| crystal | space group | case | theory | remark | result |
|---|---|---|---|---|---|
| monoclinic HfO2 | - | C replacing O, 4-fold Hf-coordinated O site, mean distance 2.20 Å, total magnetic moment 0 μB for q = 0 and 1 μB for q = -1 | DD-r2SCAN | one charge is never the lowest (negative U); a lower electronic state was found; one vibration describes it poorly; from an extrapolated curve; such values missed their lab check | Huang–Rhys factor in charge state -1, starting from the geometry of charge state 0 110 |
| alpha-quartz SiO2 | P3_221, #154 | Na in an interstitial position, net spin moment: 1 μB for charge 0, 0 μB for charge -1, metastable defect configuration for charge -1 | DD-r2SCAN | one charge is never the lowest (negative U); one vibration describes it poorly; such values missed their lab check | Huang–Rhys factor in charge state 0, starting from the geometry of charge state -1 97; effective harmonic phonon energy of the q = 0 potential energy curve in the 0/-1 configuration coordinate diagram 36 meV; Huang–Rhys factor in charge state -1, starting from the geometry of charge state 0 36; effective harmonic phonon energy of the q = -1 potential energy curve in the 0/-1 configuration coordinate diagram 52 meV; emission bandwidth at 0 K for hole capture by a center of charge -1 0.62 eV |
| β-Si3N4 | P6_3/m, #176 | vacancy on the Si sublattice, M_tot = 0 μ_B at q = -2, M_tot = 1 μ_B at q = -3 | HSE | a lower electronic state was found; one vibration describes it poorly; such values missed their lab check | Huang–Rhys factor in charge state -2, starting from the geometry of charge state -3 24; effective harmonic phonon energy of the q = -2 potential energy curve in the -2/-3 configuration coordinate diagram 94 meV; Huang–Rhys factor in charge state -3, starting from the geometry of charge state -2 87; effective harmonic phonon energy of the q = -3 potential energy curve in the -2/-3 configuration coordinate diagram 33 meV |
| diamond cubic Si | Fd-3m, #227 | H in an interstitial position adjacent to Pd on a lattice site, M_tot = 1 μ_B at q = 0, M_tot = 0 μ_B at q = -1 | DD-r2SCAN | the spin is unsure; one vibration describes it poorly; such values missed their lab check | Huang–Rhys factor in charge state 0, starting from the geometry of charge state -1 5.6; effective harmonic phonon energy of the q = 0 potential energy curve in the 0/-1 configuration coordinate diagram 29 meV; Huang–Rhys factor in charge state -1, starting from the geometry of charge state 0 7.8; effective harmonic phonon energy of the q = -1 potential energy curve in the 0/-1 configuration coordinate diagram 23 meV; emission bandwidth at 0 K for electron capture by a center of charge 0 0.10 eV; emission bandwidth at 0 K for hole capture by a center of charge -1 0.04 eV |